AM05 predicts that a neutral Sr vacancy (8-fold site) in Sr4HfO6 (R-3c) (44-atom cell, from the pure elements) (remark: doubtful: it includes the strain energy of another functional's geometry) has an E_f of 7.97 eV.
HISS gives a (1 1 0)-oriented surface of Ca₄AgCuN₂ (Amm2) (4.3 Å thick film) (remark: doubtful: it includes the strain energy of another functional's geometry) a specific surface energy of 1.41 J m⁻².
AM05 predicts that Rb₂BaCd₂Se₄ (C2/m) (remark: doubtful: it includes the strain energy of another functional's geometry) has a ΔEf of -1.24 eV/atom.
HSE06 hybrid DFT gives a (1 0 0)-oriented surface of HfZrTi₂As₂ (I4mm) (5.6 Å thick film) a near-Fermi-level density of states (DOS, window half-width ≈ 0.2 eV) of 0.751 states/eV per atom.
WC predicts that NbMoC₂ (P6̄2m) has a ΔEf of -0.21 eV/atom.
DFT (PBEsol) predicts that a (101̄0)-oriented surface of Y₃PdZn₃Si₂ (P6̄2m) (17.6 Å thick film) has a specific surface energy of 1.57 J m⁻².
HSE06 hybrid DFT gives substitutional Ga on the Cd site (site 1 of 7) in Cd₇HgSe₇Te (P3m1) (substituted fraction x = 1/21) a calculated max. energy gap near EF of 0.440 eV and a calculated ε(lowest unoccupied) − ε(highest occupied) of 0.000 eV.
rVV10 predicts that a two-dimensional structure of Ni₃GeTe₂ (P6₃/mmc) (2 layers thick) has a cleavage energy Ecl of 0.57 J m⁻².
vdW-DF-cx gives Be substituting for Ru in hcp Ru (P63/mmc) (1 in 36) (remark: doubtful: it includes the strain energy of another functional's geometry) an energy of substitution of 0.61 eV.
rVV10 predicts that a two-dimensional structure of TiS₂I₂ (C2/m) (layer count 1) has a cleavage energy Ecl of 0.27 J m⁻².
r2SCAN meta-GGA predicts that CuAg₃Sb₄S₈ (Pm) has a hole conductivity effective mass (directional harmonic mean) of 1.469 m_e and a formation energy referenced to the Pnma phases of CuSbS₂ and AgSbS₂ of 3.515 meV per atom.
HSE06 hybrid DFT gives substitutional Cd on the Ag site (site 2 of 2) in MgAg₂SnTe₄ (I4̄) (substituted fraction x = 1/8) (remark: doubtful) an energy of substitution of 0.08 eV.